{"compound": "tetragonal MgCd4Se5", "space_group": "I-4", "method": "the study of doping limits (r2SCAN+rVV10, against HSE06's band edges)", "EC − EF at the n-type doping limit [eV]": -0.67, "p-type Fermi level limit above Ev [eV]": 0.05, "higher of the two doping limits, each measured into the gap from its band edge [eV]": 0.05}
{"compound": "orthorhombic caesium zirconate (Cs2ZrO3)", "space_group": "Cmcm", "method": "r2SCAN+rVV10", "calculated bandgap energy [eV]": 4.41}